Calculated properties

PBEsol run on AlGa3O6 (Cm), +0.75% shear strain between [100] and [010] finished: energy relative to the unstrained cell = 0.174 meV/atom, shear stress = 0.740 GPa
MACE-MPA-0+D3(BJ) (machine-learned potential) run on HgSrPBr (Pmm2), +2% uniaxial strain along [010], other dimensions held finished: energy relative to the unstrained cell = 3.229 meV/atom, uniaxial stress, positive in tension = 1.664 GPa
PET-MAD-S 1.6 (machine-learned potential) run on 4H-germanium (P63/mmc), -1.5% biaxial strain in the (10-10) plane finished: energy relative to the unstrained cell = 3.922 meV/atom, mean in-plane stress, positive in tension = -1.943 GPa
PET-OMAD-S (machine-learned potential) run on LaCN2Cl (P21/m), +3% biaxial strain in the (001) plane finished: energy relative to the unstrained cell = 11.69 meV/atom, mean in-plane stress, positive in tension = 3.727 GPa
PET-OMat-S (machine-learned potential) run on NiAs-type AlP (P63/mmc), -0.5% biaxial strain in the (0001) plane finished: energy relative to the unstrained cell = 0.594 meV/atom, mean in-plane stress, positive in tension = -1.182 GPa
rigid-ion Morse (force field) run on Ca3BaO4 (C2/m), -0.75% biaxial strain in the (010) plane finished: energy relative to the unstrained cell = 0.885 meV/atom, mean in-plane stress, positive in tension = -1.264 GPa
SevenNet-0 (machine-learned potential) run on Ti2ZrHfSi4 (Pm), +3.6% biaxial strain in the (001) plane, other dimensions held finished: energy relative to the unstrained cell = 40.95 meV/atom, mean in-plane stress, positive in tension = 10.30 GPa
MACE-MPA-0 (machine-learned potential) run on Co8Mo2NbTa (P3m1), -1% uniaxial strain along [1-100] finished: energy relative to the unstrained cell = 0.957 meV/atom, uniaxial stress, positive in tension = -2.463 GPa
Tersoff (force field) run on 51R-silicon carbide, +0.75% uniaxial strain along [0001] finished: energy relative to the unstrained cell = 0.976 meV/atom, uniaxial stress, positive in tension = 4.117 GPa
PET-OMat-S (machine-learned potential) run on Hf3ZrCN3 (R3m), +0.5% uniaxial strain along [0001] finished: energy relative to the unstrained cell = 0.286 meV/atom, uniaxial stress, positive in tension = 1.547 GPa
PBEsol run on SnTiCd2O6 (R3), -2% biaxial strain in the (0001) plane (remark: doubtful) finished: energy relative to the unstrained cell = 9.962 meV/atom
PET-OMat-S (machine-learned potential) run on Zn3CdS4 (Pm), -1.6% biaxial strain in the (100) plane finished: energy relative to the unstrained cell = 4.334 meV/atom, mean in-plane stress, positive in tension = -2.054 GPa
PBEsol run on tetragonal lead titanate, +3% biaxial strain in the (110) plane finished: energy relative to the unstrained cell = 12.11 meV/atom, mean in-plane stress, positive in tension = 5.206 GPa
PET-OMat-S (machine-learned potential) run on sodium manganese dioxide (P-1), -2.4% biaxial strain in the (001) plane finished: energy relative to the unstrained cell = 10.65 meV/atom, mean in-plane stress, positive in tension = -6.543 GPa
AM05 run on rorisite (CaFCl) (P4/nmm), +3.6% biaxial strain in the (100) plane finished: energy relative to the unstrained cell = 12.20 meV/atom, mean in-plane stress, positive in tension = 2.945 GPa
MACE-MPA-0 (machine-learned potential) run on WO3 (Cmcm), +3.6% uniaxial strain along [001] finished: energy relative to the unstrained cell = 25.02 meV/atom, uniaxial stress, positive in tension = 15.33 GPa